{"compound": "amorphous oxide with a metal composition of In:Ga:Zn = 2:1:2", "system": "Zn atom (with a share of the trapped electrons; neighbours O at 1.92, 1.97 and 2.08 Å; nearest metal Zn at 2.41 Å; 2.92 Å from the defect) at an O vacancy holding one H (charge -1; as H on metal; the missing O was bonded to 2 In and 2 Zn; nearest metals In at 2.2 Å, In at 2.2 Å, Zn at 2.5 Å, Zn at 2.9 Å and Zn at 3.0 Å)", "method": "r2SCAN", "remark": "a learned potential made the glass; it may ionize in a larger cell; metals trap two of the electrons, and in HSE06 such forms are almost never as stable as charge +1; includes a lasting rearrangement of the glass", "gain ΔN_s in sphere-integrated s-state occupation, referenced to the same atom in the defect-free system": 0.07}
{"compound": "cubic W", "space_group": "No. 229", "system": "Y_W at the unstable stacking fault along the 1/2[111̄] slip path on (112)", "method": "RPBE on r2SCAN geometries", "remark": "not checked against measurements", "ΔE_seg (site adjacent to the fault plane, nearest position, negative = segregation favored) [eV]": -0.893}
{"compound": "Pca2_1 HfO₂ (101) slab in vacuum (8 cation layers)", "system": "polar axis c, with 1 × (F⁻ added on the positive face and H⁺ added on the negative face) per 36 Å² cell", "method": "r2SCAN+rVV10", "remark": "not checked against measurements; sensitive to the arrangement of H", "vacuum level of the positively polarized surface relative to the negatively polarized surface [eV]": 0.88, "ionisation potential shift relative to the clean slab (measured from the bulk valence band maximum, averaged over the two faces) [eV]": -0.17}
{"compound": "SiO₂ (amorphous, surface OH: 4.1 nm⁻²)", "system": "band of the symmetric C-H stretch of CH3 bonded to N (4 modes per cell) at the reacting site before the step O-H* + O-Hf(C5H5)(NMe2)2* → (O)2Hf(C5H5)(NMe2)* + HNMe2 (earlier: HfCp(NMe2)3 binds at O-H and loses NMe2 as HNMe2), 1.5 nm² cell", "method": "rev-vdW-DF2", "remark": "such values missed their lab check in r2SCAN+rVV10; one small patch, and a learned potential made the glass", "intensity-weighted harmonic frequency ΣI_iω_i/ΣI_i [cm-1]": 2868}
{"compound": "Ti at the Σ3 (111)[11̄0] symmetric tilt grain boundary in bcc Mo", "system": "1.45 solute atoms per nm²", "method": "RPBE", "remark": "the same calculation in r2SCAN missed its lab check; the solute's site lies off the boundary plane", "minimum segregation energy over all sites, relative to the most stable bulk Mo site (negative if bound) [eV]": 0.13}
{"compound": "a free-standing (011) film of 8 cation layers cut from polar orthorhombic (Pca21) ZrO2", "system": "polar axis c, with 2 H2O taken up on each face per 38 Å² cell", "method": "one-shot HSE06 on r2SCAN+rVV10 orbitals and geometries", "remark": "not checked against measurements; it may have no barrier to the lower form; sensitive to the arrangement of H; only metastable; the k-mesh can miss a band edge", "IP of the P+ surface [eV]": 5.10, "ionization energy of the negative polar surface [eV]": 7.16, "electron affinity (EA) on the face with positive polarisation charge [eV]": 0.67, "electron affinity of the negative polar surface [eV]": 2.73, "computed bandgap energy (counting any surface states) [eV]": 4.43}
{"compound": "orthorhombic CaSi", "space_group": "No. 63", "system": "V_Ca-V_Si divacancy", "method": "r2SCAN", "remark": "not checked against measurements; a lower path may exist; uses lower magnetic states in which it wasn't relaxed", "migration volume along b [Å^3]": -0.5, "Vineyard prefactor for migration along b [THz]": 610, "magnitude of the imaginary frequency at the saddle point along b [THz]": 3.6}
{"compound": "substitutional F on the O site in amorphous Ga-Zn-O (Ga:Zn = 5:1)", "system": "at an O site originally bonded to Ga at 1.84 Å, Ga at 1.92 Å, Ga at 1.96 Å, Fermi level at the conduction band minimum, against ½F2 and ½O2", "method": "HSE06", "remark": "a learned potential made the glass; not checked against measurements; one site in one model", "defect formation energy E^f[X^q] for q = +1 [eV]": 0.12, "defect formation energy E^f[X^q] for q = -1 [eV]": 0.99}
{"compound": "conversion of adsorbed CH₂C(O)O and adsorbed oxygen into adsorbed CHC(O)O and adsorbed OH on Ir(111)", "method": "r2SCAN+rVV10//rev-vdW-DF2", "remark": "not checked against measurements", "energy change of the surface reaction, each species adsorbed on its own [eV]": 0.53}
{"compound": "CHC(CH)NCH adsorbed on Si-terminated CoSi2(111)", "method": "r2SCAN+rVV10//rev-vdW-DF2", "remark": "the same calculation in rev-vdW-DF2 missed its lab check", "formation energy (gas-phase references: CH₄, NH₃, H₂) [eV]": 6.44}
{"compound": "amorphous oxide with a metal composition of In:Ga:Zn = 3:1:2", "system": "O atom (bonded to 3 In; 3.96 Å from the defect) at interstitial H (charge +1; as a hydroxyl; nearest metals In at 2.6 Å, In at 2.7 Å, Ga at 2.9 Å, In at 3.0 Å and Ga at 3.1 Å)", "method": "LAK on r2SCAN geometries", "remark": "such values missed their lab check; a learned potential made the glass", "C_Q (e²qQ/h) of ¹⁷O [MHz]": 4.78}
{"compound": "rhombohedral Pb₃Li₈", "space_group": "No. 166", "system": "r2SCAN structure", "method": "r2SCAN", "resistivity–mean free path product for transport along a, constant-λ approximation [×10⁻¹⁶ Ω m²]": 19.9, "c-axis ρ₀λ figure of merit in the constant-mean-free-path approximation [×10⁻¹⁶ Ω m²]": 47.3, "constant-mean-free-path ρλ (harmonic mean over the three principal axes) [×10⁻¹⁶ Ω m²]": 24.7}
{"compound": "aqueous equilibrium [Cu(NH3)2]⁺ + NH3 ⇌ [Cu(NH3)3]⁺", "method": "r2SCAN-D4/SMD//B3LYP-D4 with no outer waters", "remark": "the same calculation in ωB97M-V/SMD missed its lab check; the method's mean absolute error on like measurements is 8.8 log units", "common logarithm of the equilibrium binding constant at 25 °C": 0.0}
{"compound": "MgO", "space_group": "Fm-3m", "system": "B on Mg's site, charge -1", "method": "r2SCAN", "remark": "such values missed their lab check, which had only other elements", "initial-state Mg 2p core-level shift (CLS) in binding energy vs. pristine bulk, mean over 4 atoms 2.6 Å from the defect centre [eV]": -0.07, "initial-state Mg 2p core-level shift (CLS) in binding energy vs. pristine bulk, mean over 4 atoms 3.0 Å from the defect centre [eV]": -0.41, "initial-state chemical shift of the magnesium 2p binding energy for one atom 4.3 Å from the centre of the defect, referenced to the perfect lattice [eV]": -0.71, "initial-state chemical shift of the magnesium 2p binding energy for one atom 4.9 Å from the centre of the defect, referenced to the perfect lattice [eV]": -0.76}
{"compound": "amorphous Ga2O3", "system": "Ga atom (neighbours O at 1.89, 1.90, 1.91, 1.95 and 1.99 Å; nearest metal Ga at 2.85 Å; 4.05 Å from the defect) at an O vacancy (charge +1; the missing O was bonded to 3 Ga; nearest metals Ga at 1.7 Å, Ga at 1.7 Å, Ga at 2.5 Å, Ga at 3.1 Å and Ga at 3.1 Å)", "method": "LAK on r2SCAN geometries", "remark": "a learned potential made the glass; this form is never the stable one in HSE06", "local s spin magnetization inside the PAW sphere [electrons]": 0.003, "p-orbital spin population in the atom's PAW sphere [electrons]": 0.002, "l = 2 spin population in the atom's PAW augmentation sphere [electrons]": 0.001}
{"compound": "4 ML WSe₂ film with an AbA-CaC-AbA-BcB stacking pattern", "system": "sites lettered from the bottom, anions in capitals", "method": "rev-vdW-DF2", "remark": "not checked against measurements", "interlayer gap d between layers 1 and 2 from the bottom, measured between facing atomic planes [angstrom]": 3.184, "interlayer gap d between layers 2 and 3 from the bottom, measured between facing atomic planes [angstrom]": 3.184, "interlayer gap d between layers 3 and 4 from the bottom, measured between facing atomic planes [angstrom]": 3.183}
{"compound": "gas-phase dissociative ionization e⁻ + Ti(NHMe)(OMe)3 → Ti(OMe)3 + NHMe⁺ (rearranged) + 2 e⁻", "method": "PBE0-D3(BJ)//ωB97X-D3(BJ)", "remark": "not checked against measurements", "E_th (thermochemical, 0 K) [eV]": 9.16}
{"compound": "oxygen–tantalum neutral-atom pair in isolation", "system": "lowest electronic state found, positive if the Ta end is positive", "method": "scalar-relativistic r2SCAN", "dipole moment at a separation of 0.2 Å [D]": -1.09, "dipole moment at a separation of 0.25 Å [D]": -1.59, "dipole moment at a separation of 0.3 Å [D]": -2.27, "dipole moment at a separation of 0.35 Å [D]": -1.82, "dipole moment at a separation of 0.4 Å [D]": -0.70, "dipole moment at a separation of 0.45 Å [D]": -0.39}
{"compound": "diamond cubic Si", "space_group": "Fd-3m", "system": "In on Si's site next to interstitial Si, charge 0, spin 1/2, about Cs symmetry, nucleus: Si with 4 Si at 2.35 to 2.37 Å, 2.8 Å from the atom with the most spin", "method": "DD-PBE0 on HSE06 geometries", "remark": "probably depends on the cell's size; the isotropic part lacks core polarization", "²⁹Si isotropic hf coupling (A_xx + A_yy + A_zz)/3 [MHz]": -84.0, "²⁹Si anisotropic hyperfine parameter b (with A∥ = a + 2b) [MHz]": 0.11}
{"compound": "cubic Au", "space_group": "No. 225", "system": "suspended 1.04 nm diameter [110]-oriented nanowire, 14 atoms per repeat", "method": "r2SCAN", "remark": "this method missed its lab check on elements' work functions", "work function [eV]": 5.06}
{"compound": "CHF3 adsorbed on bare Cu2O(111)", "system": "coverage 0.81 per nm², intact", "method": "rev-vdW-DF2//r2SCAN+rVV10", "remark": "not checked against measurements; the surface is metastable, as it has a lower form", "adsorption energy (negative if bound) [eV]": -0.24}
{"compound": "non-crystalline RuO₂ skin on Ru(0001) carrying 3.8 OH groups per nm² (native oxide of ruthenium, modelled)", "system": "reaction O-H* + MoOCl4 → O-MoOCl3* + HCl, 1.57 nm² cell, gas at 10 Pa", "method": "transition-state theory on rev-vdW-DF2//r2SCAN+rVV10", "remark": "this method missed its lab check on sticking probabilities; includes a rearrangement of the surface; its electronic state is in doubt; one patch of a glass that a learned potential made; other bonds change too; with estimated vibrations", "Arrhenius activation energy of the reaction from the adsorbed state at 250 °C [eV]": 0.74, "decadic logarithm of the rate coefficient in s⁻¹ for reaction out of the adsorbed state at 250 °C": 5.9}
{"compound": "perovskite SrTiO3", "system": "(111) film at 0% biaxial strain, space group P-1, pseudocubic axes a ≤ b ≤ c", "method": "LDA", "remark": "the same calculation in PBEsol on the r2SCAN+rVV10 structure missed its lab check", "ion-clamped dielectric constant in the a direction": 6.33, "high-frequency dielectric constant along b": 6.32, "clamped-ion dielectric constant in the c direction": 6.37}
{"compound": "a-InGaZnO₄ model prepared by cooling at 270 K/ps", "system": "O atom (bonded to 1 In, 1 Ga and 2 Zn; 3.09 Å from the defect) at an O vacancy (charge +2; the missing O was bonded to 2 In and 1 Zn; nearest metals Zn at 2.0 Å, In at 2.5 Å, In at 2.6 Å, Zn at 2.8 Å and Zn at 3.0 Å)", "method": "r2SCAN", "remark": "not checked against measurements; a learned potential made the glass; includes a lasting rearrangement of the glass; without the cell's charged background, about 0.2 eV higher per unit of positive charge; with the core hole its sign may differ", "ΔE_B(O 1s, initial state) with respect to the pristine-film O average [eV]": 0.29, "initial-state ΔBE(O 1s) vs. the same atom without the defect [eV]": 0.13}